Simulation summary

The (010) facet of Fe3 Ni1 Pt2 (C2/m) (d<sub>slab</sub> = 7.9 Å) was studied in DFT (PBEsol), where its work function equals 4.64 eV. The (110) facet of Pt1 Ru2 Ti3 (P4/mmm) (d<sub>slab</sub> = 6.6 Å) was studied in vdW-DF2, where its work function equals 4.65 eV. Within MS-B86bl, the (110) facet of Pd5 Te1 (C2/m) (d<sub>slab</sub> = 9.2 Å) is found to have a work function of 4.69 eV. The (100) facet of Ni1 Pd1 Sn1 (P2<sub>1</sub>/m) (d<sub>slab</sub> = 7.7 Å) was studied in DFT (r2SCAN), where its work function equals 4.48 eV. Within DFT-LDA, a (100) film of In3 Zn2 (~11 Å thick, outermost In replaced by Al) is found to have a work function of 4.44 eV. Within DFT (r2SCAN), the (100) surface of TaPt2Ni (Pmmn) (8.8 Å film) is found to have a work function of 5.01 eV. The (100) facet of Ni1 Pd2 (C2/m) (d<sub>slab</sub> = 9.8 Å) was studied in DFT (r2SCAN), where its work function equals 4.67 eV. Within HSEsol, the (11-20) facet of Fe1 Pt2 (P6<sub>3</sub>/mmc) (d<sub>slab</sub> = 8.6 Å) is found to have a work function of 5.17 eV. The (110) facet of Al1 Fe2 Mo1 (Fm-3m) (d<sub>slab</sub> = 8.2 Å) was studied in DFT (PBEsol) (remark: not the ground state), where its work function equals 4.83 eV. A neutral hafnium-on-tantalum antisite defect in a sheet of Hf2 Se6 Ta1 (calculated in a cell of 36 atoms) was studied in hybrid DFT (HSE06), where its work function equals 4.95 eV. A (100) film of Ba1 Co1 Si2 (thickness: approx. 10 Å, indexing: ordered cell, substitution: Sr for outermost Ba) was studied in AM05, where its work function equals 3.02 eV. Within SOGGA, the (100) surface of WFe2Ni (I-4m2) (3.6 Å film) is found to have a work function of 4.57 eV.